{"compound": "cubic Cr4CdCuS8", "space_group": "F-43m, No. 216", "method": "r²SCAN", "net magnetic moment [μB/atom]": 0.79}
{"compound": "cubic IrRuFeTi", "space_group": "F-43m, No. 216", "method": "r²SCAN", "shear modulus [GPa]": 120, "Young's modulus [GPa]": 309, "Poisson ratio": 0.29, "density [g/cm³]": 11.8, "hydrostatic bulk modulus [GPa]": 242, "universal anisotropy index": 0.03}
{"compound": "SrTiPt2Al", "space_group": "I-4m2", "method": "r²SCAN", "nearest neighbours (Pt–Al) [Å]": 2.57, "nearest neighbours (Ti–Pt) [Å]": 2.57, "nearest neighbours (Sr–Pt) [Å]": 3.28}
{"compound": "monoclinic ordered Hg0.5Zn0.5Te", "space_group": "Cm, No. 8", "method": "r²SCAN+rVV10", "bulk over shear modulus": 2.59, "longitudinal sound speed [km/s]": 3.22, "transverse sound speed [km/s]": 1.63, "mean sound speed [km/s]": 1.82, "Debye temperature [K]": 172, "minimum lattice thermal conductivity [W/(m K)]": 0.36}
{"compound": "trigonal MnLiRb2H6", "space_group": "P-3m1, No. 164", "method": "r²SCAN", "electrons per atom (filled shells, Rb 4p)": 6.0, "band centre from the valence band top (filled shells, Rb 4p) [eV]": -12.11, "electrons per atom (filled shells, Mn 3d)": 5.8, "band centre from the valence band top (filled shells, Mn 3d) [eV]": -2.44, "electrons per atom (filled shells, H 1s)": 1.4, "band centre from the valence band top (filled shells, H 1s) [eV]": -3.67}
{"compound": "V2RhIr", "space_group": "P4/mmm", "method": "r²SCAN", "resistivity times mean free path along worst axis [×10⁻¹⁶ Ω m²]": 8.52}
{"compound": "CuNi2F6", "space_group": "P42/mnm", "method": "r²SCAN+U", "calculated least direct gap [eV]": 2.50}
{"compound": "YAu3Si2", "space_group": "C2/m", "method": "r²SCAN", "unscreened plasma energy of free electrons [eV]": 3.80, "least unscreened plasma energy over polarisations [eV]": 3.00, "lowest plasmon [eV]": 14.13, "plasmonic quality −ε1/ε2 at 633 nm": 0.09, "sunlight absorbed by an opaque piece [%]": 42, "daylight through a 10 nm film [%]": 26}
{"compound": "Ba2PtSb3", "space_group": "Fmmm", "method": "r²SCAN+rVV10", "permittivity at 633 nm (ε1)": 4.8, "permittivity at 633 nm (ε2)": 17}
{"compound": "C10H14N8NiO2", "space_group": "C2/m", "method": "r²SCAN+rVV10", "site moments (Ni) [μB]": 1.66, "site moments (O) [μB]": 0.04}
{"compound": "tetragonal TaRb2SeCl5", "space_group": "I4mm, No. 107", "method": "r²SCAN + SOC", "valence spin splitting [meV]": 0.00, "conduction spin splitting [meV]": 0.00}
{"compound": "trigonal Bi2TlNa2Rb3", "space_group": "P3m1, No. 156", "method": "r²SCAN+rVV10", "hole mass (in the ab plane) [m_e]": 1.2, "hole mass (along c) [m_e]": 0.71}